First-principles data

Calculations on an In atom (bonded to 6 O; 3.50 Å from the defect) at an O vacancy holding two H (charge 0; as two H on metals; the missing O was bonded to 1 In and 3 Zn; nearest metals Zn at 1.9 Å, Zn at 1.9 Å, In at 2.1 Å, Zn at 2.2 Å and In at 3.6 Å) in amorphous In-Ga-Zn oxide (In:Ga:Zn = 5:1:6) with DFT (r2SCAN) (remark: such values missed their lab check, which had only other elements; a learned potential made the glass) yield a C_Q (e²qQ/h) of ¹¹⁵In of -164 MHz and a η<sub>Q</sub> of 0.63.

Calculations on an In atom (bonded to 6 O at 2.12 to 2.48 Å) in In-Ga-Zn oxide (amorphous, 5:1:3 metal atomic ratio) (defect-free, quenched sample 2) with r2SCAN with semicore states (remark: such values missed their lab check, which had only other elements; a learned potential made the glass) yield a C_Q (e²qQ/h) of ¹¹⁵In of -173 MHz.

Calculations on an In atom (bonded to 6 O; 3.39 Å from the defect) at an O vacancy (charge +2; the missing O was bonded to 1 In and 3 Zn; nearest metals Zn at 2.3 Å, Zn at 2.3 Å, Zn at 2.5 Å, In at 2.5 Å and Zn at 3.0 Å) in amorphous ternary oxide containing indium and zinc in a mole ratio of 1 to 1 with HSE06 on r2SCAN geometries (remark: such values missed their lab check, which had only other elements; a learned potential made the glass) yield a C_Q (e²qQ/h) of ¹¹⁵In of 238 MHz.

With LAK on r2SCAN geometries, we obtain for an In atom (bonded to 5 O; to 4 O without the defect; 3.27 Å from the defect) at an O vacancy holding one H (charge +1; as H on metal; the missing O was bonded to 1 In, 1 Ga and 1 Zn; nearest metals Ga at 1.5 Å, Zn at 2.4 Å, In at 3.3 Å, Zn at 3.4 Å and Zn at 3.4 Å) in a-InGaZnO<sub>4</sub> (low density, 5.24 g/cc) (remark: such values missed their lab check, which had only other elements; a learned potential made the glass) a C_Q (e²qQ/h) of ¹¹⁵In of 257 MHz.

Calculations on an In atom (neighbours O at 2.09, 2.11, 2.19 and 2.24 Å; H at 1.85 Å; nearest metal In at 3.25 Å; 1.85 Å from the defect) at an O vacancy holding one H (charge +1; as H on metal; the missing O was bonded to 4 In; nearest metals In at 2.2 Å, In at 2.2 Å, In at 2.5 Å, In at 3.1 Å and Zn at 3.4 Å) in amorphous In-Ga-Zn oxide (In:Ga:Zn = 10:1:1) with DFT (r2SCAN) (remark: such values missed their lab check, which had only other elements; a learned potential made the glass) yield a C_Q (e²qQ/h) of ¹¹⁵In of -174 MHz and a η<sub>Q</sub> of 0.17.

With DFT (r2SCAN), we obtain for an In atom (bonded to 6 O; 3.38 Å from the defect) at an O vacancy holding two H (charge 0; as two H on metals; the missing O was bonded to 1 In and 3 Zn; nearest metals Zn at 1.9 Å, Zn at 2.1 Å, In at 2.1 Å, Zn at 2.8 Å and Zn at 3.3 Å) in In-Ga-Zn oxide (amorphous, 3:1:1 metal atomic ratio) (remark: such values missed their lab check, which had only other elements; a learned potential made the glass) a C_Q (e²qQ/h) of ¹¹⁵In of 173 MHz and a η<sub>Q</sub> of 0.52.

Calculations on an In atom (bonded to 5 O; 2.69 Å from the defect) at interstitial H (charge -1; as a hydroxyl; nearest metals Ga at 2.4 Å, Ga at 2.5 Å, In at 2.7 Å, In at 2.7 Å and Ga at 2.7 Å) in amorphous ternary oxide containing indium and gallium in a mole ratio of 1 to 1 with HSE06 on r2SCAN geometries (remark: such values missed their lab check, which had only other elements; a learned potential made the glass; metals trap two of the electrons, and in HSE06 such forms are almost never as stable as charge +1; includes a lasting rearrangement of the glass) yield a C_Q (e²qQ/h) of ¹¹⁵In of 261 MHz.

Calculations on an In atom (bonded to 6 O at 2.11 to 2.21 Å) in amorphous ternary oxide containing indium and gallium in a mole ratio of 3 to 1 (defect-free, quenched sample 2) with DFT (r2SCAN) (remark: such values missed their lab check, which had only other elements; a learned potential made the glass) yield a C_Q (e²qQ/h) of ¹¹⁵In of 74 MHz and a η<sub>Q</sub> of 0.45.

Calculations on an In atom (neighbours O at 2.03, 2.12, 2.14, 2.14, 2.48 and 2.52 Å; nearest metal Ga at 3.16 Å; 2.4 Å from the defect) at interstitial H (charge +1; as a hydroxyl; nearest metals Ga at 2.4 Å, In at 2.4 Å, Ga at 2.6 Å, Ga at 2.6 Å and In at 2.8 Å) in amorphous ternary oxide containing indium and gallium in a mole ratio of 2 to 1 with DFT (r2SCAN) (remark: such values missed their lab check, which had only other elements; a learned potential made the glass; includes a lasting rearrangement of the glass) yield a C_Q (e²qQ/h) of ¹¹⁵In of -333 MHz and a η<sub>Q</sub> of 0.30.

Calculations on an In atom (bonded to 5 O; 3.51 Å from the defect) at an O vacancy (charge +2; the missing O was bonded to 1 Ga and 2 Zn; nearest metals Zn at 2.0 Å, Ga at 2.1 Å, Zn at 2.3 Å, In at 3.5 Å and Ga at 3.6 Å) in In-Ga-Zn oxide (amorphous, 4:2:3 metal atomic ratio) with LAK on r2SCAN geometries (remark: such values missed their lab check, which had only other elements; a learned potential made the glass) yield a C_Q (e²qQ/h) of ¹¹⁵In of 150 MHz.

With DFT (r2SCAN), we obtain for an In atom (neighbours O at 2.10, 2.20, 2.23, 2.24 and 2.25 Å; H at 1.96 Å; nearest metal Zn at 3.08 Å; 1.96 Å from the defect) at an O vacancy holding one H (charge -1; as H on metal; the missing O was bonded to 3 In; nearest metals In at 1.5 Å, In at 2.2 Å, Ga at 2.5 Å, In at 2.7 Å and In at 3.5 Å) in In-Ga-Zn oxide (amorphous, 3:1:2 metal atomic ratio) (remark: such values missed their lab check, which had only other elements; a learned potential made the glass; it may ionize in a larger cell; metals trap two of the electrons, and in HSE06 such forms are almost never as stable as charge +1; includes a lasting rearrangement of the glass) a C_Q (e²qQ/h) of ¹¹⁵In of -154 MHz and a η<sub>Q</sub> of 0.41.

Calculations on an In atom (bonded to 5 O; to 6 O without the defect; 3.34 Å from the defect) at an O vacancy holding one H (charge -1; as H on metal; the missing O was bonded to 3 In and 1 Ga; nearest metals In at 1.8 Å, In at 2.4 Å, Ga at 2.6 Å, In at 3.5 Å and In at 3.6 Å) in In-Ga-Zn oxide (amorphous, 2:1:1 metal atomic ratio) with HSE06 on r2SCAN geometries (remark: such values missed their lab check, which had only other elements; a learned potential made the glass; it may ionize in a larger cell; metals trap two of the electrons, and in HSE06 such forms are almost never as stable as charge +1; includes a lasting rearrangement of the glass; the sign means little, as η is near 1) yield a C_Q (e²qQ/h) of ¹¹⁵In of 276 MHz.